Simulation summary

Within DFT-PBEsol, a substitutional hafnium impurity at the zirconium site (HfZr) in a sheet of ZrSe2I2 (x_Hf = 16.7%) is found to have an ionization energy of 5.8 eV. A (11-20) slab of MgCuAs in P63mc (6.1 Å slab) was studied in mTASK, where its ionization energy equals 4.0 eV. A (010) slab of sodium peroxide (NaO) in Immm (12.1 Å slab) was studied in DFT-HSE06, where its ionization energy equals 4.8 eV. A (100) slab of Tl3ClBr2 in Immm (11.5 Å slab) was studied in mTASK, where its ionization energy equals 5.6 eV. Within DFT-PBEsol, a (100) slab of Cs2HfCl4Br2 in C2/m (12.7 Å slab) is found to have an ionization energy of 6.1 eV. A (100) film of ordered In0.5Ga0.5N (approximately 8 Å in thickness, {11-20}-oriented in the parent hexagonal frame, yttrium in place of the outermost indium) was studied in DFT-HSE06, where its ionization energy equals 4.4 eV. Within DFT-r2SCAN, a (110) film of lead hexafluorozirconate (PbZrF6) (ca. 9 Å thick, outermost fluorine exchanged for hydrogen) is found to have an ionization energy of 6.3 eV. Within DFT-r2SCAN, the (010) surface of FeBi2F8 in C2/m (3.7 Å film) is found to have an ionization energy of 4.4 eV.